Simulation summary

| Formula | Case | Method | Remark | Si-29 contact hyperfine constant [MHz] | Axial spin-dipolar term b of the ²⁹Si A-tensor (A∥ = a_iso + 2b) [MHz] |
|---|---|---|---|---|---|
| 4H-SiC | silicon antisite on the carbon site next to a vanadium-on-silicon substitution, 4H polytype, charge 0, spin 1/2, on the quasi-cubic site of C and the quasi-cubic site of Si, about C1 symmetry, nucleus: Si with 4 C at 1.86 to 1.94 Å, 2.67 Å from the atom with the most spin | DFT-HSE06 | the isotropic part lacks core polarization | -20.9 | -0.89 |